Computed values

Calculations on the N(O)–Al(Si) pair in zircon-type ZrSiO4 (charge +3, C1 symmetry, local vibrational mode: the only one, mainly a stretch of O-N) with RPBE at r²SCAN's lattice (remark: its lab check passed, but had no case like this) yield a mode frequency (harmonic) of 1755 cm-1.
Calculations on H interstitial near the Si(001) interface with HfSiO4 (0.1 Å into the Si from interface 1, the upper (001) face of Si against HfSiO4, bonded to 1 O at charge +1, bonded to 1 Si at charge -1) with DFT-HSE06 (remark: one site in one model; its depth differs with its charge) yield an integrated spin density in charge state -1 of 0.00 μB, a d(H–Si), shortest bond of the H atom, q = -1 of 1.631 Å and an intrinsic atomic orbital (IAO) partial charge of H in charge state -1 of -0.23 e.